DFT results

r2SCAN+rVV10 predicts that a free-standing HfO2 slab (parent phase: polar orthorhombic Pca21, orientation: (101), cation layers: 4) (polar c axis, F⁻ adsorption on the positive face and F-for-O substitution on the negative face, 1 of each per 36 Å² surface cell) (remark: not checked against measurements) has a mean cation Bader charge in cation layer 1 (counted from the polarization's positive face) of 2.62 e, a mean cation Bader charge in cation layer 2 (counted from the polarization's positive face) of 2.65 e, a mean cation Bader charge in cation layer 3 (counted from the polarization's positive face) of 2.66 e and a mean cation Bader charge in cation layer 4 (counted from the polarization's positive face) of 2.62 e.
PBE0-D3(BJ)/SMD//B3LYP-D4 gives the reaction of H3O⁺(aq) with the B2O3 model cluster B(OH)2-OB(OH)2 that hydrolyzes the B–O bond (3 additional explicit waters, etchant concentration 1 mol/L, associative mechanism, alternative to the lowest-energy path located) (remark: this method missed its lab check; probably too high, as the hydronium must stay beside the bond) a Gibbs energy barrier at 25 °C (largest rise from the reactants or any minimum reached first) of 69.7 kJ/mol.
r2SCAN+rVV10 gives the reaction P=O + HF → P(F)-OH of one molecule with one P=O bond in phosphosilicate glass with one P to eight Si (modelled as Si32P4O74) (at one 1.45 Å bond picked for a low transition state, with the attacked P bonded to 4 O, and the double bond's O to 1 P, with the molecule beside it, before it reacts) (remark: the glass is a bond-switching model) a distance from the attacked P to the double bond's O of 1.48 Å, a distance from the attacked P to the molecule's F of 3.06 Å, a distance from the molecule's F to the transferred H of 1.03 Å and a distance from the double bond's O to the transferred H of 1.34 Å.
r2SCAN+rVV10 predicts that the reaction Sc-O + H2O → Sc-OH + H-O of one molecule with one Sc-O bond in Sc2O3 in the amorphous state (lowest among the bonds of this kind examined) (remark: this method missed its lab check on reaction energies; a learned potential made the glass; the search is unsure in glasses with a metal; the attacked bond doesn't fully break) has a reaction energy (from the free gas and the empty glass, negative if favourable) of -0.97 eV.
PBE0-D3(BJ) on r2SCAN+rVV10 geometries predicts that the reaction Ga-O + HF → Ga-F + H-O of one molecule with one Ga-O bond in InGaZnO4 in the amorphous state (lowest among the bonds of this kind examined) (remark: the same calculation in r2SCAN+rVV10 missed its lab check on reaction energies; a learned potential made the glass; the search is unsure in glasses with a metal; the attacked bond doesn't fully break) has a reaction energy (from the free gas and the empty glass, negative if favourable) of -1.34 eV.
PBE0-D3(BJ)//ωB97X-D3(BJ) predicts that the process MgI(g) + e⁻ → Mg⁺(g) + I(g) + 2e⁻ (remark: not checked against measurements) has a thermochemical threshold energy at 0 K of 9.62 eV.
LAK on r2SCAN geometries gives an In atom (neighbours O at 2.05, 2.12, 2.16, 2.19 and 2.23 Å; H at 2.02 Å; nearest metal Zn at 3.01 Å; 2.02 Å from the defect) at interstitial H (charge 0; as H on metal; nearest metals Zn at 1.8 Å, Zn at 1.9 Å, In at 2.0 Å, Zn at 2.4 Å and Ga at 3.2 Å) in amorphous In-Ga-Zn oxide (In:Ga:Zn = 2:1:1) (remark: a learned potential made the glass; the isotropic part lacks core polarization; this form is never the stable one in HSE06) an isotropic ¹¹⁵In hyperfine coupling of -111 MHz, a principal ¹¹⁵In hyperfine value (smallest in size) of -81.0 MHz, a principal ¹¹⁵In hyperfine value (middle in size) of -125 MHz and a principal ¹¹⁵In hyperfine value (largest in size) of -128 MHz.
PBEsol gives the band of the bend of OH bonded to Si (mixed with the rock of NH2 bonded to Si; the 3rd highest in wavenumber of 3 such; one mode per cell) on amorphous Si2N2O with 1.7 NH2, 3.4 OH and 3.4 NH per nm² (1.2 nm² cell) (remark: such values missed their lab check in r2SCAN+rVV10; one small patch, and a learned potential made the glass) a harmonic wavenumber of 829 cm-1.